crystal	symmetry	theory	remark	net moment [μB/atom]
monoclinic Ni4CoO8	C2/m	HSE06	-	0.00
Li5Fe3As2O10	P1	r2SCAN+U	-	0.00
ε-In2S3	-	HSE06	-	0.00
rhombohedral NiGeF6	R-3	r²SCAN	-	0.00
Li4Fe(P3O9)2·4H2O	P-1	r2SCAN+U	the magnetic order is undecided	0.10
triclinic Hf7ZrO16	P1	r²SCAN	-	0.00
Ag4(SeO4)Te	P213	r²SCAN	-	0.00
tetragonal CsTbSe4	P4/nbm	r²SCAN	4f moments left out	0.00